First-principles data

compound  theory  result
O2 on monolayer osmium supported on platinum (111) at a strain of -4.8% and an oxygen coverage of 3/4 monolayer  PET-MAD (a learned potential)  E_act (O2 diss.) 0.00 eV; adsorption energy of dissociatively adsorbed O2 -4.90 eV
W Σ7(123) GB with an interstitial B atom at site 1 (2× supercell)  PET-MAD (a learned potential)  E_seg per defect -3.26 eV; EGB 0.891 J m⁻²; grain boundary excess volume 0.389 Å
Si⁰–C–O diffusion step of silicon at the interface between (110)-oriented silicon and SiO2 with substitutional carbon at the Si¹⁺ position (structural model G, entry 55, 2.34 Å Si–Si separation, 150° Si–O–Si angle) under a strain of +1.0%  HSE06 (CP2K, on a learned potential's structure, mesh: 2)  formation energy with respect to the atom in crystalline silicon 2.81 eV; energy difference for the hop (final minus initial) -2.61 eV
a Σ27(115) grain boundary in Cu with S in hole 1 and S for its roomy atom, in a 2-fold cell  PET-MAD (a learned potential)  E_seg per defect -0.536 eV; EGB 0.26 J m⁻²; grain boundary excess volume 1.37 Å
Sn-on-Si substitution with 8 Ti and 1 Si neighbours in the film of the a-Ti0.62Si0.38-on-Si contact (site 5, sample 2)  PET-MAD (a learned potential, unrelaxed)  impurity segregation energy from the bulk 0.673 eV
the insertion of AlBr into H3Si-GeH3  r2SCAN (Psi4)  insertion activation energy ΔE‡ 77.54 kJ/mol; singlet-triplet energy gap ΔEST of the attacker 240.86 kJ/mol
O* on the Cu monolayer of Cu/Ni/Co(0001) with +1.5% applied strain  BEEF-vdW (VASP)  E_ads(O) at 1/4 ML -1.33 eV; work function at 1/4 ML relative to the clean surface 1.19 eV
Sb-for-Ge substitution on the amorphous side of the Ti0.50(Si,Ge)0.50/Si0.5Ge0.5 junction (sample 11, site 11, local environment: 5 Ti, 2 Ge, 1 Si)  r2SCAN (VASP, relaxed)  impurity segregation energy from the bulk -0.38 eV; electron Schottky barrier shift ΔφBn 0.0136 eV; ΔV on dopant incorporation 8.16 Å^3
a-Ni0.50Si0.50/Si interface model 3 with Sb_Si in plane 3 (site 1, 4 Si in the first shell)  r2SCAN (VASP, relaxed)  impurity segregation energy from the bulk -0.639 eV; electron Schottky barrier shift ΔφBn -0.801 eV; ΔV on dopant incorporation 8.27 Å^3
Ru grain boundary on (11-24) with interstitial hole 2 occupied by C  r2SCAN (our DFT code, on a learned potential's structure)  GB resistance-area product (RA) 0.5516 fΩ m²
O on Rh(111) under +2% strain  BEEF-vdW (Quantum ESPRESSO, free layers: 2, layers: 4)  E_ads(O) at 1/4 ML -2.02 eV; perpendicular O vibrational frequency at 1/4 ML 424 cm-1
oxygen diffusion step along Si³⁺-CH2-Ge, with CH2 in place of the bridging oxygen and germanium in place of Si⁴⁺, at the model A interface between (001) silicon and SiO2 (crossing 12, Si-O-Si bond angle of 140°)  DFT-HSE06  energy difference for the hop (final minus initial) 0.953 eV; hopping barrier 3.57 eV
O hopping along Ge(for Si⁴⁺)-BH(for O)-Si⁴⁺ in amorphous SiO2, model C (across 46: Si-O-Si 162°) at +2.0% strain  PET-MAD (a learned potential)  formation energy with respect to the atom in crystalline silicon 0.455 eV; energy difference for the hop (final minus initial) -1.72 eV
oxygen adsorbed on a Ni bilayer on Co(0001) at a strain of +1.5%  the mean of r2SCAN and BEEF-vdW  E_ads(O) at 1/4 ML -2.52 eV; work function at 1/4 ML relative to the clean surface 0.74 eV; energy of surface–subsurface layer interchange in the presence of chemisorbed O 0.00 eV per atom
B at film void site 3 (neighbors Ti ×3, Ge ×4, Si ×1) in a-Ti0.50(Si,Ge)0.50/Si0.5Ge0.5 contact stack sample #16  r2SCAN (our DFT code, unrelaxed)  impurity segregation energy from the bulk -0.306 eV; electron Schottky barrier shift ΔφBn -0.106 eV
O2 on 3/4 ML O/Ru(0001) under -3% lattice strain  the mean of r2SCAN and BEEF-vdW  E_act (O2 diss.) 0.78 eV; adsorption energy of dissociatively adsorbed O2 -2.18 eV; WF before O2 adsorption 6.55 eV
O2/Co(0001) system with +6% lattice strain and no preadsorbed species  the mean of r2SCAN and BEEF-vdW  E_act (O2 diss.) 0.00 eV; adsorption energy of dissociatively adsorbed O2 -5.55 eV; WF before O2 adsorption 4.65 eV
Σ3(112) grain boundary in Mo with O in hole 1 and O in hole 2 and S for its tight atom, in a 2-fold cell  PET-MAD (a learned potential)  E_seg per defect -1.54 eV; EGB -2.45 J m⁻²; grain boundary excess volume 1.04 Å
B hopping along Se(for O)-Si⁴⁺-O at a Si(001)/SiO2 interface, model B (around 27: Si-O-Si 153° and 144°)  HSE06 (VASP, on relaxed structures)  energy difference for the hop (final minus initial) 1.33 eV; hopping barrier 2.91 eV
As-for-Ge substitution on the amorphous side of the Ti0.50(Si,Ge)0.50/Si0.5Ge0.5 junction (sample 16, site 1, local environment: 3 Ti, 1 Ge, 1 Si)  a tunnelling model on r2SCAN (VASP, relaxed)  log10(contact resistivity in ohm-cm²) -8.63
O2 on Re(0001), with oxygen at 3/8 ML, away from the pair  PET-MAD (a learned potential)  E_act (O2 diss.) 0.00 eV; adsorption energy of dissociatively adsorbed O2 -8.88 eV
a-Ti0.50Ge0.50/Ge interface model 1 with As_Ge in plane 2 (site 2, 4 Ge in the first shell)  r2SCAN (VASP, unrelaxed)  impurity segregation energy from the bulk -0.415 eV; electron Schottky barrier shift ΔφBn -0.346 eV
O_ads on (111)-oriented Ir  r2SCAN (our DFT code)  E_ads(O) at 1/4 ML -1.65 eV; oxygen adsorption energy for the coverage step from 1/4 to 1/2 ML -1.45 eV; O adsorption energy (θ = 1/2 → 1 ML) -0.532 eV; work function at 1/4 ML relative to the clean surface 0.50 eV; perpendicular O vibrational frequency at 1/4 ML 473 cm-1
C hopping along Pb(for Si⁰)-Si¹⁺-O at a Si(110)/SiO2 interface, model G (entry 50: Si-Si 2.38 Å, Si-O-Si 150°) at -4.0% strain  PET-MAD (a learned potential)  formation energy with respect to the atom in crystalline silicon 0.293 eV; energy difference for the hop (final minus initial) 3.30 eV